Computed values

When an O atom (bonded to 3 In; 3.48 Å from the defect) at interstitial H (charge +1; as a hydroxyl; nearest metals Zn at 2.4 Å, Zn at 2.4 Å, In at 2.5 Å, Zn at 2.8 Å and In at 2.9 Å) in amorphous In-Ga-Zn oxide (In:Ga:Zn = 5:1:6) is calculated with LAK on r2SCAN geometries (remark: such values missed their lab check; a learned potential made the glass), the ¹⁷O quadrupole coupling constant (C_Q) is 3.00 MHz.